formation of CH$_3$* and OH* from CH$_3$OH* on iridium (111) precovered with CO at an areal density of 3.9 × 10¹⁴ cm⁻², cell cross-section 1.03 nm^2 by rev-vdW-DF2 (remark: not checked against measurements) => reaction energy E$_{rxn}$, non-interacting separate adsorbates 0.11 eV
Mo(110), with half a layer of O in threefold hollows (2×1), then modified (added F: 3.6 per nm²), recoil ejection of F from the surface, single trajectory, topmost F bonded to 3 Mo atoms of the slab and given 5.296 eV of kinetic energy along the outward normal, 1.12 nm² supercell, T = 0 K by r2SCAN molecular dynamics => force pulling the F atom back toward the surface at 7.57 fs 2.73 eV/Å, force pulling the F atom back toward the surface at 16.35 fs 2.49 eV/Å, force pulling the F atom back toward the surface at 25.29 fs 1.87 eV/Å, force pulling the F atom back toward the surface at 38.72 fs 0.81 eV/Å, force pulling the F atom back toward the surface at 54.82 fs 0.33 eV/Å
cleavage of Si$_3$H$_8$* into SiH$_3$SiH$_2$SiH$_2$* + H* on a TaSi$_2$(10$\bar{1}$2) slab terminated by Si and pre-covered by 3.9 N(CH$_3$)$_2$ per nm², cell cross-section 1.53 nm^2 by rev-vdW-DF2 (remark: the surface itself rearranges; the layer rearranges into a higher form than its reference, and a lower one may exist) => transition-state Si–H bond length for the bond being broken 1.95 Å, magnitude of the TS imaginary frequency with the slab atoms held fixed 420 1/cm, net adsorbate charge at the transition state from Bader analysis -1.19 e, E$_{ZPE}$(TS) − E$_{ZPE}$(IS) -0.09 eV
Mg-Ti co-doped wurtzite GaN with 16.7% Mg and 16.7% Ti on the cation sites, (0001) thin film under +2% biaxial strain, one quasirandom Ga$_{32}$Mg$_8$Ti$_8$N$_{48}$ supercell, monodomain state by r2SCAN+rVV10 (remark: this method missed its lab check) => effective d$_{33}$ of a film clamped by its substrate, along the film normal 6.67 pm/V
ferroelectric LiTaO3 (space group R3c), Br on O's site by HSE06 => shortest Br–Li bond length, q = 0 2.27 Å, Δr(Br) from the lattice site, q = 0 0.38 Å
Hf(CH3)(NH3)Cp2 adsorbed on Hf/N-terminated HfN(100) by RPBE//rev-vdW-DF2 (remark: the same calculation in rev-vdW-DF2 missed its lab check) => formation energy referenced to solid Hf and gas-phase CH$_4$, NH$_3$ and H$_2$ 12.68 eV
gaseous SnCl3(OSiH3), name: trichloro(siloxo)tin by binary-encounter-Bethe (BEB) theory on G0W0 levels//ωB97X-D3(BJ) (remark: not checked against measurements) => Maxwellian electron-impact ionization rate coefficient at T$_e$ = 2 eV 2.5e-16 m³/s, Maxwellian electron-impact ionization rate coefficient at T$_e$ = 3 eV 2.8e-15 m³/s, Maxwellian electron-impact ionization rate coefficient at T$_e$ = 5 eV 2.2e-14 m³/s, Maxwellian electron-impact ionization rate coefficient at T$_e$ = 10 eV 1.3e-13 m³/s
Rh(NH$_3$)(OH)(H$_2$O)$_4$²⁺ (aq), singlet state, octahedral geometry by ωB97M-V/SMD//B3LYP-D4 with 12 explicit outer waters => net intrinsic atomic orbital charge of the outer-sphere water molecules 0.51 e